compound & symmetry & functional & remark & result \\
\hline
Ca2TeSe & #166 & G₀W₀@r2SCAN (with r2SCAN's spin-orbit coupling added) & - & computed spin-orbit-corrected G0W0 minimum direct gap 4.06 eV; computed G₀W₀+SOC gap difference Eg(direct) − Eg(fundamental) 1.06 eV \\
PbSe3 & #11 & HSE06, with r2SCAN's spin-orbit correction & - & computed photodiode Eg 0.42 eV \\
Al3Te5 & #14 & DFT (r2SCAN) & - & average volume per atom 34.9 Å3/atom \\
SiTeS & #14 & r2SCAN+rVV10 & - & average volume per atom 29.1 Å3/atom \\
CaMgCd2Te4 & Pmn21 & hybrid DFT (HSE06) & - & net magnetization 0.00 Bohr magnetons per atom \\
Sc4TiGe2Nb2N10 & #164 & DFT (r2SCAN) & - & net magnetization 0.00 Bohr magnetons per atom \\
Ni2TiZr3 & #227 & DFT (r2SCAN) & the magnetic order is undecided & site magnetic moment (max.) 0.15 μB; magnetisation μ0M 0.06 T; magnitude of the spin polarisation P at the Fermi energy 15 % \\
SnCuY & #186 & DFT (r2SCAN) & - & electrical resistivity at 300 K 25.2 μΩ-cm \\
BiAgO2 & #11 & DFT (r2SCAN) & - & average volume per atom 17.9 Å3/atom \\
TaTi3O8(101) surface & #115 & DFT (r2SCAN) & - & surface energy σ 0.89 J/m2 \\
AlInZn4MgO8(001) surface & #14 & DFT (r2SCAN) & - & surface energy σ 0.58 J/m2 \\
D019 InTi3(30-31) surface & #194 & DFT-PBEsol & - & work function φ 4.21 eV \\
Te3Se3(11-1) surface & #8 & r2SCAN+rVV10 & - & surface energy σ 0.07 J/m2 \\
SrTcO3 & Pnma & DFT (r2SCAN) & - & shear modulus 80 GPa; elastic modulus 210 GPa \\
MoCsBr4 & #160 & DFT (r2SCAN) & without scattering by spins & r2SCAN-BTE κl ∥ a at 300 K 0.19 W/(m K); phonon thermal conductivity along b at 300 K from r²SCAN Boltzmann transport calculations 0.19 W/(m K); c-axis lattice thermal conductivity at 300 K from the Boltzmann transport equation with r2SCAN 0.33 W/(m K); average LTC at 300 K excluding isotope scattering, from r2SCAN Boltzmann transport calculations 0.24 W/(m K); lattice contribution to the thermal conductivity at 300 K, maximized over direction (Boltzmann equation, r2SCAN functional) 0.33 W/(m K) \\
FeCsF6(10-10) surface & #148 & r2SCAN+U & perhaps lowered by a distortion & surface energy σ 0.11 J/m2 \\
titanium disulfide & #122 & Meep, on r2SCAN with the gap of HSE06 & - & flat-lens zone efficiency at λ = 532 nm 79 % \\
Bi2TeS2 & R3m & AMSET without the carriers' screening of phonons (r2SCAN's bands fitted to HSE06's, with spin-orbit coupling) & - & μe (AMSET, 300 K) 176 cm²/(V s); maximum n-type power factor at 300 K (AMSET) 2.7 μW/(cm K²); AMSET-predicted Seebeck coefficient α at 300 K for 10¹⁹ cm⁻³ electron doping -122 μV K⁻¹; peak n-type ZT at 300 K with an assumed lattice thermal conductivity 0.07; AMSET electron mobility along the second-best axis at 300 K 225 cm²/(V s); electron POP scattering rate at 300 K (undoped crystal) 41.7 per ps \\
AgGeSbSe3 & #9 & an optimally tuned hybrid (PBE-based) & - & optimally tuned αSR 23.7 %; spread of the Wannier function used for tuning 4.27 Å² \\
Cu2Mg2Hg3CdGa2Te10 & C2 & r2SCAN+rVV10 & - & net magnetization 0.00 Bohr magnetons per atom \\
Mn9CoZn2N12(02-21) surface & #156 & DFT (r2SCAN) & - & surface energy σ 1.24 J/m2 \\
Ge3SiO8 & #71 & DFT (r2SCAN) & - & computed Eg 3.24 eV \\
Zr2CaO2N2 & #62 & rev-vdW-DF2 & - & net magnetization 0.00 Bohr magnetons per atom \\
Zn2NaO2 & #139 & DFT (r2SCAN) & - & mass density 3.98 g/cc; decomposition energy (negative if stable) 474 meV per atom; cohesion energy 2.91 eV/atom; DOS at EF 0.17 per eV per atom \\